At the r²SCAN level, HfB2O5 (space group P21/c) shows an avg. Bader charge (Hf) of 2.78 e, an avg. Bader charge (B) of 2.44 e and an avg. Bader charge (O) of -1.53 e.
According to r²SCAN, Zr2V2GeSi (space group P4mm) has an avg. Bader charge (Zr) of 1.30 e, an avg. Bader charge (V) of 0.54 e, an avg. Bader charge (Ge) of -1.81 e and an avg. Bader charge (Si) of -1.87 e.
At the r²SCAN level, LaAuIn2 (space group Cmcm) shows an avg. Bader charge (La) of 1.44 e, an avg. Bader charge (Au) of -1.30 e and an avg. Bader charge (In) of -0.07 e.
According to r²SCAN, Ta3Mo2Fe (space group P4/mmm) has an avg. Bader charge (Ta) of 0.65 e, an avg. Bader charge (Mo) of -0.59 e and an avg. Bader charge (Fe) of -0.76 e.